MACE-MPA-0 (machine-learned potential) run on VFe2Pd6 (Fmmm), (001) slab, 11.5 Å film finished: surface energy σ = 1.7 J/m2
GGA-PBEsol run on RhCu4Zn5 (P4/mmm), (110) slab, 4.2 Å film finished: surface energy σ = 1.4 J/m2
PET-OMAD-S (machine-learned potential) run on SrRh2As2 (P2_1/c), (001) slab, 12.6 Å film finished: surface energy σ = 0.9 J/m2
r²SCAN run on YAu2Ga2 (I4/mmm), (100) slab, 6.0 Å film finished: surface energy σ = 1.2 J/m2
EAM (force field) run on CoPt2Ni3 (Cm), (010) slab, 7.9 Å film finished: surface energy σ = 2.5 J/m2
HISS run on Ca2SF2 (P-3m1), (10-11) slab, 9.0 Å film (remark: doubtful: it includes the strain energy of another functional's geometry) finished: surface energy σ = 1.3 J/m2
r²SCAN run on Pb3Zn2S5 (C2/m), (010) slab, 6.1 Å film finished: surface energy σ = 0.4 J/m2
r²SCAN run on WRh8 (I4/mmm), (110) slab, 11.4 Å film finished: surface energy σ = 2.5 J/m2